compound & case & theory & distance from the W atom to its nearest neighbour, Se (charge -3) [Å] & displacement of the W atom from the lattice site (charge -3) [Å] \\
\hline
monoclinic As2Se3 & W_As, on the 4e site with 3 Se neighbours at a mean 2.43 Å & r2SCAN+rVV10 & 2.40 & 0.82 \\